Computed values

According to r2SCAN on HSE06 geometries, Nb replacing Zr neighboring F replacing O in m-zirconium oxide (charge +1, spin 1/2, on the O site with 3 Zr at a mean 2.09 Å, about C1 symmetry, nucleus: O with 1 Nb at 2.14 Å and 3 Zr at 2.16 to 2.28 Å, 2.14 Å from the atom with the most spin) (remark: in a test radical the isotropic part was over 25% off the all-electron value) has an a_iso(¹⁷O) of -3.44 MHz and a uniaxial hyperfine constant b of the oxygen-17 nucleus (A∥ = a + 2b) of -4.29 MHz.